| Compound | Case | Functional | Result |
|---|---|---|---|
| C54 TiSi2 (113) twin boundary with B substituting for Si | 2.79 solute atoms per nm², with a the shortest axis and c the longest | DFT (r2SCAN) | shortest B-Si contact 2.03 Å; shortest B-Ti contact 2.46 Å; boron solute charge by Bader partitioning -1.95 e; GB expansion along the plane normal, referenced to the clean GB -0.20 Å |
| interstitial B at the (110) twin boundary in MnP-type NiSi | 1.47 solute atoms per nm² | DFT (r2SCAN) | shortest B-Si contact 1.96 Å; shortest B-Ni contact 1.99 Å; boron solute charge by Bader partitioning -1.43 e; GB expansion along the plane normal, referenced to the clean GB 0.13 Å |